With DFT-r2SCAN, we obtain for iron replacing zinc (site 2 of 2) in Mg3CdZn2O6 in #156 (1 of 6 replaced) (remark: doubtful: the moment doesn't fit the electron count, so bands are partly filled on this k-mesh) a net spin moment of the cell of 4.125 μB and a largest spin moment on one atom of 3.733 μB.
Calculations on Te7Se2 in P1 with DFT-PBE yield a hole mass (harmonic mean over directions) of 0.205 m_e.
Calculations on Ag substituting for Pd in Co3Pd in Pmm2 (1 in 8) with DFT (LDA) yield a substitution energy of 1.05 eV.
With PET-OMat-S (machine-learned potential), we obtain for TiVSi4(010) surface in #38 (5.2 Å thin film) a surface energy of 1.92 J/m2.
Calculations on a 2D sheet of W2NbS4Se2 in #8 (layer number N = 1) with r2SCAN+D3(BJ)+SOC yield a work function of 5.71 eV.
Calculations on ordered Hg0.5Zn0.5Se(11-20) surface in #156 (8.3 Å thin film) with PBE+D3(BJ) yield an electron affinity of 4.31 eV.
Calculations on ordered AlAs0.5Sb0.5 in #160 with DFT-PBE yield a calculated widest gap near the Fermi level of 0.360 eV and a calculated gap between filled and empty levels of 0.360 eV.
With DFT-PBEsol, we obtain for ordered Ga0.75Al0.25N(11-20) surface in #156 (4.8 Å thin film) (remark: doubtful: it includes the strain energy of another functional's geometry) a surface energy of 2.14 J/m2.